Computed values

Calculations on Tl2BiW3O12 (space group R-3m, No. 166) with r²SCAN yield a V_zz(Tl) of 1.85 ×10²¹ V/m², a Tl-site field-gradient asymmetry parameter of 0.00, a V_zz(Bi) of -1.72 ×10²¹ V/m², a Bi-site field-gradient asymmetry parameter of 0.00, a magnitude of e²qQ/h at the Bi site of 17.5 MHz and a position of the highest-frequency peak in the bismuth NQR spectrum of 2.92 MHz. With r²SCAN, we obtain for Pd6Au5Te (space group Immm, No. 71) a V_zz(Te) of -7.36 ×10²¹ V/m² and a Te-site field-gradient asymmetry parameter of 0.77. With r²SCAN, we obtain for Pd5Se2 (space group C2/c, No. 15) a mean Bader charge on palladium atoms of 0.06 e and a mean Bader charge on selenium atoms of -0.15 e. With r²SCAN, we obtain for MgIn8 (space group I4/mmm) a (ρλ)_max (worst transport axis) of 10.7 ×10⁻¹⁶ Ω m². Calculations on KYPdCl6 (space group P312, No. 149) with r2SCAN+rVV10 yield a cell volume per atom of 28.7 A^3/atom. Calculations on Zr3Bi (space group P2_1/m, No. 11) with r²SCAN yield a color coordinate L* of 76, an a* value of 0.00, a CIE b* of 0.00 and a CIE 1976 a,b chroma of 0.00. With r²SCAN, we obtain for Sc2PtGe2 (space group P4/mbm, No. 127) a mean Bader charge on scandium atoms of 1.51 e, a mean Bader charge on platinum atoms of -1.42 e and a mean Bader charge on germanium atoms of -0.80 e. Calculations on La4Bi2PS (space group Imma, No. 74) with r2SCAN+rVV10 yield a density of states at the Fermi energy of 0.36 per eV per atom. Calculations on Ba2Sr8Mg (space group P4/mmm) with r²SCAN yield a density of states at the Fermi energy of 0.45 per eV per atom. Calculations on CoNi2Ir3 (space group C2/m, No. 12) with r²SCAN yield a 3d orbital population per Co atom (occupied states) of 7.6, an occupied Co 3d band center relative to the Fermi level of -2.86 eV, a 3d orbital population per Ni atom (occupied states) of 8.7, an occupied Ni 3d band center relative to the Fermi level of -2.16 eV, a 5d orbital population per Ir atom (occupied states) of 7.9 and an occupied Ir 5d band center relative to the Fermi level of -3.69 eV. Calculations on CaGaF6 (space group Fm-3m, No. 225) with r²SCAN yield a cell volume per atom of 17.5 A^3/atom. With r2SCAN+rVV10, we obtain for SrAuBi (space group P6_3/mmc, No. 194) a percentage of solar radiation absorbed by an opaque slab of 52 %, a visible transmittance T_vis at a film thickness of 10 nm of 17 %, a spectral extent of optical hyperbolicity of 0.00 eV and an absorptive part ε_2 of the interband dielectric function averaged from 800 to 2500 nm of 9.1. With r2SCAN+rVV10, we obtain for BiHgBr5 (space group C2/c, No. 15) a cell volume per atom of 34.4 A^3/atom. Calculations on V2CrPtN (space group P4/mmm) with r2SCAN with spin–orbit coupling yield a MAE/V of -1.10 MJ/m³ and a magnetocrystalline anisotropy energy of -0.14 meV per magnetic atom. Calculations on V3Rh6Ga (space group P2_1/m, No. 11) with r²SCAN yield a density of states at the Fermi energy of 0.54 per eV per atom. Calculations on Ti6C3ON2 (space group C2/m, No. 12) with r²SCAN yield a shear modulus μ of 192 GPa, a Young's modulus E of 465 GPa, a Poisson's ratio (μ) of 0.21, a ρ_calc of 5.16 g cm⁻³, a bulk modulus under hydrostatic loading of 268 GPa and an A^U of 0.01.